Computed values

We ran PBEsol ΔSCF on r2SCAN+rVV10 geometries on a C atom (in C3H7O; bonded to 3 H and C; one of 2 alike) of reacted Ti(OiPr)4 (split into C9H21O3Ti (on O and Zr) and C3H7O (on Zr)) on bare, unpassivated (1̄11) surface of the monoclinic polymorph of ZrO₂ (coverage = 0.56/nm2) (remark: not checked against measurements; other products may be lower) and found that its core-level C 1s binding-energy shift (relative to C bonded to 3 H and C in gaseous Ti(OiPr)4) is -0.68 eV.
We ran PBE0-D3(BJ)/SMD//B3LYP-D4 with 12 explicit outer waters on the aqueous equilibrium [In(C3H4N2)2(H2O)4]³⁺ ⇌ [In(C3H4N2)2(OH)(H2O)3]²⁺ + H⁺ (ligand, in any protonation state: pyrazole) (remark: the same calculation in ωB97M-V/SMD missed its lab check; the method's mean absolute error on like measurements is 2.2 log units) and found that its acid dissociation constant (pKa) at 25 °C is 0.2.
When an O atom (bonded to 3 In; 3.18 Å from the defect) at an O vacancy with one H 3.6 Å away (charge -1; as H on metal; the missing O was bonded to 3 In and 1 Zn; the metals nearest to the vacant site are In at 1.7 Å, In at 2.0 Å, In at 2.3 Å, In at 3.5 Å and In at 3.9 Å) in amorphous 10:1:1 indium-gallium-zinc oxide is calculated with r2SCAN meta-GGA (remark: such values missed their lab check; a learned potential made the glass; it may ionize in a larger cell; metals trap two of the electrons, and in HSE06 such forms are almost never as stable as charge +1), the ¹⁷O C_Q is 5.16 MHz and the asymmetry parameter η of the electric field gradient tensor is 0.84.
When hexagonal zinc monoxide (ZnO) in No. 186 (wurtzite, equibiaxial tensile strain in the (112̄0) plane, out-of-plane stress relaxed) is calculated with r2SCAN meta-GGA (remark: not checked against measurements), the theoretical biaxial strength at the first true-stress peak is 25.0 GPa, the nominal equibiaxial strain at the stress maximum is 13.5 % and the ideal strength normalized by the biaxial modulus is 0.132.
We ran rev-vdW-DF2 on an ordered monolayer of the carboxylic acid C5H10O2 (R-COOH → RCOO* + ½ H2, R = butyl) on bare tetragonal W2N(001), of the β-Mo2N type (3.64 molecules per nm², 2 per cell) (remark: not checked against measurements; the uncoated surface has a lower, rebuilt form) and found that its reaction energy per molecule relative to the uncoated surface and gas-phase molecules (negative = favorable) is -3.14 eV and its areal reaction energy ΔE/A (uncoated surface and gas as reference, ΔE < 0 favorable) is -11.4 eV/nm².
We ran RPBE on rescaled r2SCAN geometries on Pᵢ diffusion in hexagonal niobium disilicide (NbSi₂) in No. 180 (the diffusing phosphorus pushes a host silicon atom off its site and takes its place along the way) (remark: not checked against measurements) and found that its Em (3D diffusion, without ZPE) is 0.77 eV and its Em for 3D diffusion (incl. r2SCAN ZPE) is 0.75 eV.
When interstitial Cl in IrSi in Pnma (under 1 bar each of HCl and H2, if no compound forms) is calculated with r2SCAN+rVV10 on rescaled r2SCAN geometries (remark: not checked against measurements; the small cell strains the interstitial, raising its energy), the log10 of the chlorine solubility (atoms per host atom) at 100 °C is -82.4, the log10 of the chlorine solubility (atoms per host atom) at 400 °C is -48.0 and the log10 of the chlorine solubility (atoms per host atom) at 800 °C is -31.9.
We ran ωB97M-V//r2SCAN+rVV10 on the etch reaction ZrO2(s) + 4 CH3COOH(g) → Zr(CH3COO)4(g) + 2 H2O(g) of solid ZrO₂ in P21/c (remark: only r2SCAN+rVV10 has a lab check's verdict) and found that its overall reaction energy per removed atom is 0.37 eV.
When the Ge–Zn complex (Ge_Al–Zn_Al) in α-aluminum(III) oxide (charge +1, spin 1/2, about C1 symmetry, nucleus: Ge with 6 O at 1.81 to 1.96 Å, part of the defect, 3.22 Å from the atom with the most spin) is calculated with DD-PBE0 on HSE06 geometries, the e²qQ/h of ⁷³Ge is 14.5 MHz and the net spin within the atom's Voronoi cell is -0.001 electrons.
We ran LAK on r2SCAN geometries on an O atom (bonded to 3 In and 1 Zn; 2.61 Å from the defect) at an O vacancy (charge +2; the missing O was bonded to 2 In and 1 Ga; nearest metals Ga at 2.1 Å, In at 2.3 Å, In at 3.2 Å, In at 3.2 Å and Zn at 4.0 Å) in low-density a-InGaZnO₄ (ρ = 4.75 g/cm³) (remark: such values missed their lab check; a learned potential made the glass; includes a lasting rearrangement of the glass) and found that its ¹⁷O C_Q is -2.83 MHz.
When the ligand transfer F* + HfCl4 → Cl* + HfFCl3, which hands Cl to a top La atom (originally bonded to 9 F) on LaF₃(0001) surface (1.33 nm² supercell) is calculated with HSE06-D3(BJ)//r2SCAN+rVV10 (remark: not checked against measurements), the adsorption energy before reaction (negative if bound) is -2.11 eV, the overall reaction energy, separated reactants to separated products is -0.42 eV, the ΔE from separated reactants to adsorbed products, prior to desorption is -2.27 eV and the desorption energy of the volatile product is 1.85 eV.
We ran DFT (PBEsol) on the band of the antisymmetric N-H stretch of NH2 bonded to Si (one mode per cell) at the reacting site after the step N-H* + HfCl4 → N-HfCl3* + HCl on β-Si3N4(0001) with 6.0 NH2 and 6.0 NH per nm² (1.5 nm² cell) (remark: not checked against measurements; the product may have lower forms) and found that its IIR per cell (E ⊥ surface) is 2.5 km/mol.